Calculated properties

Cu3GeSe4 [I-42m]
functional: r2SCAN
n(Cu 3d) per atom summed over filled states: 9.7
Cu 3d-band center vs. E<sub>F</sub> (occupied states): -2.21 eV
n(Ge 4s) per atom summed over filled states: 1.4
Ge 4s-band center vs. E<sub>F</sub> (occupied states): -9.70 eV
n(Ge 4p) per atom summed over filled states: 2.2
n(Se 4p) per atom summed over filled states: 4.6

skutterudite Sn<sub>3</sub>Ir<sub>2</sub>Te<sub>3</sub>
functional: r2SCAN+rVV10
n(Te 5s) per atom summed over filled states: 1.8
VBM-referenced center of mass of the occupied Te 5s partial DOS: -11.92 eV
n(Te 5p) per atom summed over filled states: 4.2
VBM-referenced center of mass of the occupied Te 5p partial DOS: -3.57 eV

C3H12N12O2 [P-1]
functional: r2SCAN+rVV10
n(N 2p) per atom summed over filled states: 3.3
VBM-referenced center of mass of the occupied N 2p partial DOS: -4.66 eV

Cd<sub>3</sub>O<sub>2</sub>(SO<sub>4</sub>) [P-1]
functional: r2SCAN
n(Cd 4d) per atom summed over filled states: 9.9
VBM-referenced center of mass of the occupied Cd 4d partial DOS: -6.35 eV
n(S 3p) per atom summed over filled states: 1.2
VBM-referenced center of mass of the occupied S 3p partial DOS: -7.02 eV
n(O 2p) per atom summed over filled states: 5.1
VBM-referenced center of mass of the occupied O 2p partial DOS: -3.10 eV

ZnGa<sub>12</sub>Al<sub>6</sub> [R-3]
functional: r2SCAN
n(Al 3p) per atom summed over filled states: 2.0
Al 3p-band center vs. E<sub>F</sub> (occupied states): -4.53 eV

Mg<sub>2</sub>CuGa<sub>2</sub> [C2/m]
functional: r2SCAN
n(Cu 3d) per atom summed over filled states: 9.7
Cu 3d-band center vs. E<sub>F</sub> (occupied states): -3.64 eV
n(Ga 4s) per atom summed over filled states: 1.5
Ga 4s-band center vs. E<sub>F</sub> (occupied states): -6.49 eV
n(Ga 4p) per atom summed over filled states: 3.0
Ga 4p-band center vs. E<sub>F</sub> (occupied states): -2.94 eV

SrCuGaGe<sub>2</sub> [I-4m2]
functional: r2SCAN
n(Cu 3d) per atom summed over filled states: 9.8
Cu 3d-band center vs. E<sub>F</sub> (occupied states): -3.32 eV
n(Ga 4s) per atom summed over filled states: 1.2
Ga 4s-band center vs. E<sub>F</sub> (occupied states): -7.18 eV
n(Ga 4p) per atom summed over filled states: 2.2
Ga 4p-band center vs. E<sub>F</sub> (occupied states): -4.72 eV

BaAg<sub>2</sub>Nb<sub>2</sub>O<sub>7</sub> [Imm2]
functional: r2SCAN
n(Ag 4d) per atom summed over filled states: 9.8
VBM-referenced center of mass of the occupied Ag 4d partial DOS: -2.10 eV
n(Ba 5p) per atom summed over filled states: 5.9
VBM-referenced center of mass of the occupied Ba 5p partial DOS: -10.23 eV
n(Nb 4d) per atom summed over filled states: 2.6
VBM-referenced center of mass of the occupied Nb 4d partial DOS: -3.91 eV

Mn5Rh3 [Cmmm]
functional: r2SCAN
n(Mn 3d) per atom summed over filled states: 5.5
Mn 3d-band center vs. E<sub>F</sub> (occupied states): -3.23 eV
n(Rh 4d) per atom summed over filled states: 8.5
Rh 4d-band center vs. E<sub>F</sub> (occupied states): -2.60 eV

TlIn2F7 [Cmmm]
functional: r2SCAN
n(Tl 6s) per atom summed over filled states: 1.9
VBM-referenced center of mass of the occupied Tl 6s partial DOS: -1.34 eV
n(Tl 6p) per atom summed over filled states: 0.3
VBM-referenced center of mass of the occupied Tl 6p partial DOS: -2.83 eV
n(In 5s) per atom summed over filled states: 0.4
VBM-referenced center of mass of the occupied In 5s partial DOS: -5.51 eV

KSbBr<sub>4</sub> [C2/c]
functional: r2SCAN+rVV10
n(K 3p) per atom summed over filled states: 6.0
VBM-referenced center of mass of the occupied K 3p partial DOS: -12.59 eV
n(Sb 5s) per atom summed over filled states: 2.0
VBM-referenced center of mass of the occupied Sb 5s partial DOS: -7.46 eV
n(Sb 5p) per atom summed over filled states: 2.1
n(Br 4p) per atom summed over filled states: 5.4

La<sub>23</sub>Mg<sub>4</sub>Ni<sub>7</sub> [P6<sub>3</sub>mc]
functional: r2SCAN
n(La 5d) per atom summed over filled states: 2.4
La 5d-band center vs. E<sub>F</sub> (occupied states): -1.26 eV
n(La 4f) per atom summed over filled states: 0.1
La 4f-band center vs. E<sub>F</sub> (occupied states): -1.11 eV
n(Ni 3d) per atom summed over filled states: 8.8
Ni 3d-band center vs. E<sub>F</sub> (occupied states): -2.07 eV

CsAuAl<sub>2</sub>Br<sub>8</sub> [R-3]
functional: r2SCAN+rVV10
n(Cs 5p) per atom summed over filled states: 6.0
VBM-referenced center of mass of the occupied Cs 5p partial DOS: -7.48 eV
n(Au 5d) per atom summed over filled states: 9.9
VBM-referenced center of mass of the occupied Au 5d partial DOS: -1.66 eV
n(Al 3p) per atom summed over filled states: 1.6
n(Br 4p) per atom summed over filled states: 5.4

Na<sub>2</sub>TmWO<sub>4</sub>(PO<sub>4</sub>) [Ibca]
functional: r2SCAN
n(Tm 5d) per atom summed over filled states: 1.2
VBM-referenced center of mass of the occupied Tm 5d partial DOS: -3.00 eV
n(W 5d) per atom summed over filled states: 3.2
VBM-referenced center of mass of the occupied W 5d partial DOS: -3.20 eV
n(P 3p) per atom summed over filled states: 1.0
VBM-referenced center of mass of the occupied P 3p partial DOS: -4.67 eV

ordered Mg<sub>0.25</sub>Zn<sub>0.75</sub>Au [P4/mmm]
functional: r2SCAN
n(Au 5d) per atom summed over filled states: 9.8
Au 5d-band center vs. E<sub>F</sub> (occupied states): -5.12 eV
n(Zn 3d) per atom summed over filled states: 10
Zn 3d-band center vs. E<sub>F</sub> (occupied states): -7.87 eV

C<sub>18</sub>H<sub>48</sub>GeSi<sub>4</sub> [R3]
functional: r2SCAN+rVV10
n(Ge 4s) per atom summed over filled states: 1.2
VBM-referenced center of mass of the occupied Ge 4s partial DOS: -7.09 eV
n(Ge 4p) per atom summed over filled states: 3.1
VBM-referenced center of mass of the occupied Ge 4p partial DOS: -0.86 eV
n(Si 3p) per atom summed over filled states: 2.1
n(C 2p) per atom summed over filled states: 3.5